Simulation summary

| Compound | Space group | Method | Remark | Heat of formation [eV atom⁻¹] | experiment |
|---|---|---|---|---|---|
| Ca3Hf3Sn2C2 | #115 | r2SCAN | - | -0.43 | - |
| In2Ga2PSb3 | #8 | PBEsol+D3(BJ) | doubtful: it includes the strain energy of another functional's geometry | -0.04 | - |
| ZrTiSi2 | #26 | PET-OMAD-S (machine-learned potential) | - | -0.91 | - |
| orthorhombic tridymite (SiO2) | C2221 | PBEsol | doubtful: it includes the strain energy of another functional's geometry | -2.77 | SiO2 (alpha quartz, P3121): formation enthalpy = -910.94 kJ/mol |
| MoSTe | #160 | PET-OMAD-S+D3(BJ) (machine-learned potential) | - | -0.64 | - |
| ScInAlN3 | P3m1 | PBEsol | - | -1.01 | - |
| Sc2InN3 | #164 | r2SCAN | - | -1.41 | - |
| Al2AsSb | #160 | PET-OMat-S (machine-learned potential) | - | -0.28 | - |